Formula; Space group; System; Theory; Remark; Lowest principal component of the activation elastic dipole tensor, transition state minus the orientation average of the ground state (positive if the crystal expands) [eV]; Middle eigenvalue of ΔP = P_saddle − ⟨P_ground state⟩, with ⟨ ⟩ the average over orientations (positive for lattice expansion) [eV]; max. principal value of the migration dipole tensor, transition state minus orientational average of the ground state (> 0 for expansion) [eV]
c-boron arsenide; -; migration of the antimony interstitial, path: the lowest for long-range travel, charge +1; DFT (PBEsol); not checked against measurements; -13.3; -8.9; 14.6
CaF2; Fm-3m; Zn migration by the vacancy mechanism, path: the lowest for long-range travel, on Ca's site, paired with a vacancy of Ca, charge -2; DFT (PBEsol); "a rival form or path lies close; not checked against measurements"; 1.0; 8.0; 12.5